CdAl2SnO6 in P-3m1, no. 164 was studied in MACE-MPA-0+D3(BJ) (machine-learned potential), where its lowest zone-centre optic mode frequency (negative when imaginary) equals 64.04 cm^-1.
Within rSCAN, CoPdSi4 in R-3m, no. 166 (remark: doubtful: the average over energy may be far from the value at the Fermi level itself, and can even change the other way) is found to have a N(E) within ~0.4 eV of E_F of 0.216 states/eV per atom.
Within rev-vdW-DF2, Hf2TiSe6 in P-3m1, no. 164 (remark: doubtful) is found to have a N(E) within ~0.2 eV of E_F of 0.138 states/eV per atom.
TiVO4 in I-4m2, no. 119 (-1.5% biaxial strain in the (001) plane) was studied in LDA, where its lattice parameter along the a axis equals 3.665 Å, its c-axis length equals 9.496 Å, its ρ equals 4.239 g cm⁻³, its mean nearest-neighbour distance equals 1.878 Å, its smallest first-neighbour distance of titanium equals 1.888 Å and its maximum distance from Ti to its first-shell neighbors equals 2.008 Å.